Calculated properties

Task: estimate the r2SCAN result for Cr on Si's site at the C core of the Frank partial of vacancy type in SiC (space group P63mc) (4H polytype, Burgers vector 1/4[0001], line along ⟨11-20⟩, fault plane (0001), lowest core structure found, one defect per 12.3 Å of line).
Answer: distance between chromium and its closest atom in the bulk, charge 0 1.95 Å, Löwdin atomic charge on Cr in the bulk (q = 0) 1.12 e, Hirshfeld magnetic moment of Cr in the bulk in charge state 0 1.94 μB and relaxation volume Ω_rel in the bulk for charge state 0 3.0 Å^3